Compound, Space group, Functional, Result
Ag4InAl2, #156, DFT-r2SCAN, spectral position of the reflectivity minimum 740 nm; dip reflectance 72 %
LaZnSbO, #166, DFT-r2SCAN, electron band mass 0.73 m_e
ScZr5In2, #55, DFT-r2SCAN, ⟨V_Bader⟩(Sc) 13.4 Å^3; ⟨V_Bader⟩(Zr) 21.0 Å^3; ⟨V_Bader⟩(In) 29.9 Å^3
MgSe2, #166, DFT-r2SCAN, atomic volume 25 A^3/atom
Sc2CoZn, #123, DFT-r2SCAN, minimum scandium–cobalt bond distance d_min 2.73 Å; minimum scandium–zinc bond distance d_min 2.90 Å
Zr3CuZn8, R3m, DFT-r2SCAN, Fermi-level DOS projected onto Zr 4d orbitals (per eV per Zr atom) 0.88; Fermi-level DOS projected onto Cu 3d orbitals (per eV per Cu atom) 0.10; Fermi-level DOS projected onto Zn 3d orbitals (per eV per Zn atom) 0.010
CdMnO2Cl, #11, r2SCAN+U, atomic volume 18 A^3/atom
Hf2Al, I4/mcm, DFT-r2SCAN, second-order elastic constant C11 163 GPa; second-order elastic constant C12 88.5 GPa; second-order elastic constant C13 88.3 GPa; second-order elastic constant C33 193 GPa; second-order elastic constant C44 85.0 GPa; second-order elastic constant C66 66.6 GPa
TaCu2Zn, #123, DFT-r2SCAN, imaginary part of the interband dielectric function at 0.5 eV 53; imaginary part of the interband dielectric function at 0.75 eV 44; imaginary part of the interband dielectric function at 1 eV 25; imaginary part of the interband dielectric function at 1.25 eV 13; imaginary part of the interband dielectric function at 1.5 eV 8.6; imaginary part of the interband dielectric function at 2 eV 6.4
MoNiB, P21/m, DFT-r2SCAN, σ_abs/V for a small spherical nanoparticle in water at λ = 400–700 nm 10 μm²/μm³; σ_abs/V for a small spherical nanoparticle in water at λ = 700–1350 nm 3.6 μm²/μm³
Tl4YAc3S8, R-3m, r2SCAN+rVV10, VBM-referenced center of mass of the occupied Ac 5f partial DOS -3.08 eV; sulfur 3p occupation number per atom 4.7; VBM-referenced center of mass of the occupied S 3p partial DOS -2.07 eV
CuZnIn2, #38, DFT-r2SCAN, L* value 93; CIELAB red-green coordinate a* 0.00; CIELAB b* 0.00; chroma C* 0.00